First-principles data

r²SCAN+rVV10 gives the band of the Si-O stretch of OH bonded to Si (mixed with the motion of the slab's own bonds; 2 modes per cell) at the reacting site before the step O-HfCl3* + tBuOH → O-HfCl2(OtBu)* + HCl (earlier: HfCl4 binds at O-H and loses Cl as HCl) on low-cristobalite SiO$_{2}$(101) (single-silanol coverage: 4.9 nm⁻²) (1.6 nm² cell) (remark: not checked against measurements) an infrared intensity (per cell, field normal to the surface) of 15 km/mol.